DFT results

Q: What does harmonic transition-state theory on r2SCAN+rVV10//rev-vdW-DF2 give for the cyclo[CH(SiCl₃)CHCHCHCH](a) → Cp(a) + SiCl₃(a) step on a Mo₅Si₃(110) slab with Si termination (remark: the same calculation in rev-vdW-DF2 missed its lab check on barriers)?
A: The log10 of the forward rate constant in s⁻¹ (200 °C) is -8.7, the log10 of the forward rate constant in s⁻¹ (300 °C) is -4.7, the log10 of the forward rate constant in s⁻¹ (400 °C) is -2.0, the log10 of the backward rate constant in s⁻¹ (300 °C, per site at unit coverages) is -5.2 and the log10 of the reaction probability per collision from the gas (300 °C) is -8.5.

Task: estimate the DFT-HSE06 result for interstitial H near the a-La₂O₃/a-HfO₂ interface (1.2 Å into the amorphous La2O3 from interface 1, bonded to 1 O at charge +1, bonded to 3 La at charge -1) (remark: one site in one model; includes a wider rearrangement of the stack; not converged with the cell's size; this method missed its lab check; includes rebonding).
Answer: mass-weighted displacement ΔQ between the charge states (+1/-1) 27.0 amu^½ Å

Task: estimate the DFT-r2SCAN result for an O atom (of a hydroxyl; neighbours Zn at 2.00 Å (which has 4 O), Zn at 2.05 Å (4 O), Zn at 2.06 Å (4 O); H at 0.980 Å; 0.98 Å from the defect) at interstitial H (charge -1; as a hydroxyl; nearest metals Zn at 2.3 Å, Zn at 2.4 Å, In at 2.4 Å, Zn at 2.5 Å and Ga at 3.3 Å) in amorphous 2:1:2 indium-gallium-zinc oxide (remark: not checked against measurements; a learned potential made the glass; it may ionize in a larger cell; metals trap two of the electrons, and in HSE06 such forms are almost never as stable as charge +1; without the cell's charged background, about 0.2 eV higher per unit of positive charge; with the core hole its sign may differ).
Answer: initial-state O 1s binding-energy shift (relative to its element's mean in the defect-free film) 1.06 eV and initial-state O 1s binding-energy shift (relative to the same atom without the defect) 0.64 eV

Task: estimate the DFT-r2SCAN result for a self-supporting film (orientation (010), thickness 0.86 nm) of Pd1 Si1 [Pnma] (5 atomic layers).
Answer: relaxed interlayer spacing (layers 1 and 2 from the top) 1.563 Å, relaxed interlayer spacing (layers 2 and 3 from the top) 1.720 Å and relaxed interlayer spacing (layers 3 and 4 from the top) 1.720 Å

Task: estimate the DFT-r2SCAN result for an O atom (bonded to 1 Ga and 2 Zn; 3.98 Å from the defect) at an O vacancy holding two H (charge +2; as one H on metal and a hydroxyl; the missing O was bonded to 2 Ga and 2 Zn; nearest metals Ga at 1.9 Å, Zn at 1.9 Å, Ga at 2.4 Å, Zn at 2.5 Å and Zn at 3.3 Å) in amorphous oxide of Ga and Zn in the atomic ratio 2:1 (remark: not checked against measurements; a learned potential made the glass; without the cell's charged background, about 0.2 eV higher per unit of positive charge; with the core hole its sign may differ).
Answer: initial-state O 1s binding-energy shift (relative to its element's mean in the defect-free film) -0.05 eV and initial-state O 1s binding-energy shift (relative to the same atom without the defect) 0.06 eV

Task: estimate the PBE0-D3(BJ)//ωB97X-D3(BJ) result for the gas-phase ion-pair formation e⁻ + RhCp(vtms) → Rh(vtms)⁺ (rearranged) + Cp⁻ + e⁻ (vtms: vinyltrimethylsilane) (remark: not checked against measurements).
Answer: thermochemical threshold energy at 0 K 8.04 eV

Task: estimate the DFT-HSE06 result for interstitial N in a TiN(001)/a-ZrO₂/TiN(001) stack with an excess of 5.2 O per nm² (0.9 Å from the electrode's outer plane at interface 1, 8.6×10¹³ per cm²) (remark: one site in one model; only its sign was checked against measurements).
Answer: shift of the electron barrier (positive if the effective work function rises) -0.07 eV

Task: estimate the r2SCAN+rVV10 result for a 6-atom Bi cluster on monolayer WS2 (lowest heaped or upright form).
Answer: shortest Bi-Bi distance within the cluster 3.01 Å, shortest distance to a surface S atom 3.67 Å, net Bader charge on the cluster 0.22 e, net Hirshfeld spin moment on the cluster 0.0 μB and adhesion energy against the free cluster frozen in this shape (positive if bound) 0.98 eV